HSE (33% exact exchange) defect energies in mass action run on SnS (dopant: Na, doping density: 10^19.6/cm³, growth: 500 °C at anion share 0.8) (remark: in holes, at the solubility limit) finished: log10 of the doping limit per cm³ = 19.82
HSE (25% exact exchange, 33% in cubic BN) defect energies in mass action run on BAs (dopant: Be, doping density: 10^18.6/cm³, growth: 900 °C at anion share 0.4) (remark: in holes, at the solubility limit) finished: log10 of the doping limit per cm³ = 19.04
VASP (PBEsol) run on CdTe (dopant: P, doping density: 10^16.9/cm³, growth: 650 °C at anion share 1) (remark: in holes, at the solubility limit) finished: log10 of the doping limit per cm³ = 17.52
HSE with exchange set by host (25% Si, 33% Ge) run on as-grown Si:Al (Al concentration 10^19 cm⁻³, growth at 1000 °C) (remark: in holes, at the solubility limit) finished: log10 of the doping limit per cm³ = 19.33